DFT results

Compound & Space group & Functional & Result \\
\hline
monoclinic CuMnP$_2$S$_6$ & C2 & r²SCAN+rVV10 & exfoliation energy 16.8 meV Å⁻²; E$_{exf}$ per atom 51 meV per atom; ionisation energy of the monolayer 5.97 eV; electron affinity E$_{EA}$ of the free-standing monolayer 5.66 eV \\
triclinic Cr$_3$O$_8$ & P-1 & r²SCAN+U+rVV10 & exfoliation energy 22.7 meV Å⁻²; E$_{exf}$ per atom 55 meV per atom; ionisation energy of the monolayer 8.28 eV; electron affinity E$_{EA}$ of the free-standing monolayer 7.50 eV \\
Ca2IrGa & R3m & r²SCAN+rVV10 & exfoliation energy 41.3 meV Å⁻²; E$_{exf}$ per atom 161 meV per atom; single-layer work function Φ 2.87 eV; layer thickness between outermost atomic planes 3.58 angstrom; relaxation strain of the exfoliated layer 0.9 % \\
monoclinic C$_6$H$_{10}$CdN$_4$O$_8$S$_2$ & P2$_1$/c & r²SCAN+rVV10 & exfoliation energy 22.3 meV Å⁻²; E$_{exf}$ per atom 27 meV per atom; ionisation energy of the monolayer 6.73 eV; electron affinity E$_{EA}$ of the free-standing monolayer 1.76 eV; layer thickness between outermost atomic planes 8.31 angstrom \\